## Ta4Ir4Ba7KO24 [P-43m, No. 215]
DFT (r2SCAN) results
remark: the magnetic order is undecided
net magnetization: 0.02 μ_B/atom

## Li3Al3SiTe4Se4 [P2]
r2SCAN+rVV10 results
net magnetization: 0.00 μ_B/atom

## TaCu5O6 [C2/c, No. 15]
r2SCAN+U+rVV10 results
net magnetization: 0.00 μ_B/atom

## ScVO3 [Pnma]
DFT (r2SCAN) results
remark: the magnetic order is undecided
net magnetization: 0.00 μ_B/atom

## Bi3Tl3Au2Ni [P-62m, No. 189]
DFT (r2SCAN) results
net magnetization: 0.00 μ_B/atom

## KCsSe2 [Pmc21, No. 26]
r2SCAN+rVV10 results
net magnetization: 0.00 μ_B/atom

## GaCo3TaTi [P3m1, No. 156]
DFT (r2SCAN) results
net magnetization: 0.50 μ_B/atom

## Al24Ge5TcO48 [P2/m, No. 10]
DFT (r2SCAN) results
remark: the magnetic order is undecided
net magnetization: 0.04 μ_B/atom

## TlBi2GaO6 [Pcc2]
DFT (r2SCAN) results
net magnetization: 0.00 μ_B/atom

## cubic perovskite cesium cadmium bromide
r2SCAN+rVV10 results
net magnetization: 0.00 μ_B/atom

## HfNb3Se2 [C2/m]
r2SCAN+rVV10 results
net magnetization: 0.00 μ_B/atom

## Ta49As6Se17 [Pm]
r2SCAN+rVV10 results
net magnetization: 0.00 μ_B/atom

## Ta2MgN4 [P4122, No. 91]
HSEsol results
net magnetization: 0.00 μ_B/atom

## W3Al2N6 [Cmcm, No. 63]
DFT (r2SCAN) results
net magnetization: 0.00 μ_B/atom

## IrLaO3 [Pnma, No. 62]
hybrid DFT (HSE06) results
net magnetization: 0.00 μ_B/atom

## PtNi5Mg3 [R-3m, No. 166]
DFT (r2SCAN) results
net magnetization: 0.20 μ_B/atom

## 1T-vanadium diselenide
r2SCAN+rVV10 results
net magnetization: 0.36 μ_B/atom

## Co2FeMn [Fm-3m, No. 225]
DFT (r2SCAN) results
net magnetization: 2.27 μ_B/atom

## SnBa2GeO6 [Fm-3m, No. 225]
DFT (r2SCAN) results
net magnetization: 0.00 μ_B/atom

## La5O11 [Cm, No. 8]
DFT (r2SCAN) results
remark: the magnetic order is undecided
net magnetization: 0.06 μ_B/atom

## Ta10Mg21N30 [Cm, No. 8]
DFT (PBEsol) results
net magnetization: 0.00 μ_B/atom

## VCuK2S4 [Fddd, No. 70]
DFT (r2SCAN) results
net magnetization: 0.00 μ_B/atom

## BaCs2SiO4 [C2/m, No. 12]
DFT-LDA results
net magnetization: 0.00 μ_B/atom

## SnAuLu [F-43m, No. 216]
DFT (r2SCAN) results
net magnetization: 0.00 μ_B/atom

## NaCuO2 (sodium cuprate(III)) [P21/c, No. 14]
r2SCAN+U+rVV10 results
net magnetization: 0.00 μ_B/atom

## AgSr4LiAs2Te2 [Pmmn, No. 59]
r2SCAN+rVV10 results
net magnetization: 0.00 μ_B/atom

## Al4Co3 [Ia-3d, No. 230]
DFT (r2SCAN) results
remark: the magnetic order is undecided
net magnetization: 0.00 μ_B/atom

## K4CaF6 [R-3c]
DFT (r2SCAN) results
net magnetization: 0.00 μ_B/atom

## NiLa4BaS4 [Cmcm, No. 63]
DFT (r2SCAN) results
net magnetization: 0.00 μ_B/atom

## L21 ZnNi2Ge
DFT (PBEsol) results
net magnetization: 0.00 μ_B/atom

## MoTaN2 [P3m1, No. 156]
DFT (r2SCAN) results
net magnetization: 0.00 μ_B/atom

## PbO (lead(II) oxide) [R-3, No. 148]
hybrid DFT (HSE06) results
net magnetization: 0.00 μ_B/atom